First-principles data

Within DFT-r2SCAN, an O atom (bonded to 2 In and 1 Ga; 2.72 Å from the defect) at an O vacancy holding two H (charge +2; as one H on metal and a hydroxyl; the missing O was bonded to 2 In and 1 Ga; nearest metals Ga at 1.8 Å, In at 2.3 Å, In at 2.9 Å, In at 3.7 Å and Ga at 3.7 Å) in In-Ga-O in the amorphous phase (In:Ga at. ratio 1:1) (remark: such values missed their lab check; a learned potential made the glass) is found to have a ¹⁷O quadrupolar coupling constant C_Q of 3.60 MHz and a ηQ of 0.73. An O atom (of a hydroxyl; neighbours In at 2.19 Å (which has 5 O), In at 2.28 Å (6 O), In at 2.32 Å (5 O); H at 0.978 Å; 0.98 Å from the defect) at interstitial H (charge -1; as a hydroxyl; nearest metals In at 2.4 Å, In at 2.7 Å, In at 2.7 Å, In at 3.3 Å and In at 3.4 Å) in amorphous In-Zn oxide (In:Zn = 2:1) was studied in DFT-r2SCAN (remark: such values missed their lab check; a learned potential made the glass; it may ionize in a larger cell; metals trap two of the electrons, and in HSE06 such forms are almost never as stable as charge +1), where its ¹⁷O quadrupolar coupling constant C_Q equals -5.57 MHz and its ηQ equals 0.55. the gas-phase ion-pair formation e⁻ + V(tBu)Cl3 → V(tBu)Cl2⁺ + Cl⁻ + e⁻ was studied in r2SCAN-D4//ωB97X-D3(BJ) (remark: not checked against measurements), where its thermochemical onset at 0 K equals 7.73 eV. Nb_Ta at the 1/2⟨111⟩ edge dislocation in Ta in Im-3m (b = 1/2⟨111⟩, line direction ⟨112⟩, slip plane (110), defect spacing of 8.0 Å along the line) was studied in RPBE on PBEsol geometries (remark: the same calculation in r2SCAN missed its lab check), where its segregation energy to the dislocation, sign chosen so that positive means attraction equals 0.06 eV. the first transition state in the aqueous cleavage of the Si-Si bond of SiH2-Si on an edge of a ten-atom cage cut from silicon and capped with H, as on a (100) face (a cluster model of silicon) by OH⁻ with N(CH3)4⁺ (3 further explicit waters, etchant at 1 mol/L, its parts already together, associative path; at this point: Si-O forms) was studied in B3LYP-D4/C-PCM, where its Si-Si bond distance (bond to the leaving group) equals 2.339 Å, its imaginary-mode frequency νi (magnitude) equals 87 cm⁻¹, its d(Si–O) of the forming bond equals 2.398 Å and its entering group–reaction centre–leaving group angle equals 87 deg. AlSb:C (F-43m, N_C = 5.4×10²⁰ cm⁻³, 3.12% of Al sites) (dopants: neutral and periodic, lattice: undoped r2SCAN+rVV10, site symmetry: -43m) was studied in DFT-r2SCAN (remark: not checked against measurements), where its average C nearest-neighbor distance equals 2.354 Å, its C off-center displacement equals 0.00 Å and its average bond length of the replaced host atom before doping equals 2.667 Å. Within RPBE//r2SCAN+rVV10, the etch step (*O)2SiF2 + H2O(g) → (*O)SiF2(OH) + *OH (H2O breaking the Si-O back bond; once the site has reacted with 1 HF) on (101) α-cristobalite SiO2 bearing 4.9 NH2 groups per nm² (in-plane cell area of 1.63 nm²) (remark: r2SCAN+rVV10 missed its lab check on barriers; the surface is metastable, as it has a lower form) is found to have an activation energy Ea with respect to the adsorbed reactant state of 1.47 eV, a ΔE‡ measured from the separated reactants of 1.39 eV and a reverse activation barrier of 0.79 eV. the Si–N bond-breaking reaction of Si(NH2)2(OH)-NH2 (a cluster representing silicon nitride) with F⁻ and NH4⁺ in water (with 3 extra water molecules treated explicitly, 1 mol L⁻¹ preassembled etchant, via an associative pathway) was studied in PBE0-D3(BJ)/SMD//B3LYP-D4 (remark: this method missed its lab check; ωB97M-V's Si-N barriers are far below those from measured etch rates), where its Gibbs free energy barrier at 25 °C (largest rise from the reactants or any preceding minimum) equals 36.6 kJ/mol and its log10 of the Eyring rate constant per bond (s⁻¹) at 25 °C and 1 M preassociated etchant equals 6.4. Within r2SCAN on HSE06 geometries, the Li_Al-Hf_Al associate in AlN (charge 0, spin 1/2, about C1 symmetry, nucleus: N with 4 Al at 1.88 to 1.90 Å, 2.91 Å from the atom with the most spin) (remark: in a test radical the isotropic part was over 25% off the all-electron value) is found to have a ¹⁴N isotropic hyperfine coupling constant of 3.72 MHz and a ¹⁴N anisotropic hyperfine constant b (A∥ = a + 2b) of 2.44 MHz. Within TASK, interstitial hydrogen near the interface of nitridated SiO2 on 4H-polytype SiC(11-20) (depth of 4.9 Å in amorphous SiO2 from interface 2, 1 O neighbor(s) in charge state +1, 1 Si neighbor(s) in charge state -1) (remark: one site in one model; a metastable level in HSE06; the same calculation in HSE06 missed its lab check) is found to have a Fermi level above the 4H-SiC VBM at which charge states +1 and 0 have equal formation energy of 2.15 eV. Within PBEsol on HSE06 geometries, the Zr_Hf-Ca_Hf associate in baddeleyite-type HfO2 (charge -1, spin 1/2, about C1 symmetry, nucleus: Hf with 7 O at 2.04 to 2.24 Å, 3.2 Å from the atom with the most spin) (remark: this charge is never the stable one) is found to have an integrated spin magnetization in the atom's Voronoi volume of -0.002 electrons. The reaction Si2H5* + H* → SiH2* + SiH4(g) (elimination from an adsorbed fragment; the group's SiH3 leaves with the other site's H) at two bonded surface atoms (Ge-Si2H5 and Ge-H) on otherwise H-terminated Ge(110) (surface supercell of 1.36 nm²) was studied in HSE06-D3(BJ)//r2SCAN+rVV10 (remark: not checked against measurements), where its activation energy Ea equals 2.23 eV. The reaction C2H5* → C2H5(g) (desorption of a radical) at a surface As adatom on otherwise clean InAs(111)B-2×2 (an adjacent As free of adsorbates, cell area 1.92 nm²) was studied in rev-vdW-DF2//r2SCAN+rVV10 (remark: not checked against measurements), where its desorption energy, ΔE_des equals 0.94 eV. The Li_i-Zn_Si associate in Si (charge 0, spin 1/2, about C1 symmetry, nucleus: Si with 3 Si at 2.33 to 2.37 Å, 1 Zn at 2.50 Å and 1 Li at 2.68 Å, with the most spin) was studied in DD-PBE0 on HSE06 geometries (remark: probably depends on the cell's size), where its integrated spin magnetization in the atom's Voronoi volume equals 0.146 electrons. Within DFT-HSE06, Ge on Zr's site next to Hf on Zr's site in monoclinic ZrO2 in P21/c (charge +1, spin 1/2, about C1 symmetry, nucleus: Ge with 6 O at 1.85 to 2.15 Å, part of the defect, 2.88 Å from the atom with the most spin) (remark: the isotropic part lacks core polarization) is found to have a smallest-magnitude principal value of the ⁷³Ge hyperfine tensor of -0.29 MHz, a principal HFCC A(⁷³Ge), intermediate in magnitude of -0.43 MHz and a largest-magnitude principal value of the ⁷³Ge hyperfine tensor of -0.64 MHz. Within r2SCAN ΔSCF on r2SCAN+rVV10 geometries, a C atom (bonded to H, 2 C and Ru, and to Ni of the surface) of intact adsorbed Ru(EtCp)2 on clean NiSi(010) (Pnma setting, b the shortest axis) (surface concentration Γ = 0.44 nm⁻²) (remark: not checked against measurements; the thin slab distorts; the surface is metastable, as it has a lower form; partly dissociated, with a bond stretched by over 18%) is found to have an EB(C 1s) + Φ(adsorbate-free surface) − EB(C 1s of C bonded to H, 2 C and Ru in gaseous Ru(EtCp)2, heavy neighbors at 1.43, 1.43 and 2.18 Å) of -0.55 eV, an initial-state part of the C 1s shift (relative to C bonded to H, 2 C and Ru in gaseous Ru(EtCp)2, 1.43, 1.43 and 2.18 Å from its heavy neighbours, after adding the adsorbate-free surface's work function) of 1.92 eV and a final-state (screening) part of the C 1s shift (relative to C bonded to H, 2 C and Ru in gaseous Ru(EtCp)2, 1.43, 1.43 and 2.18 Å from its heavy neighbours, after adding the adsorbate-free surface's work function) of -2.47 eV.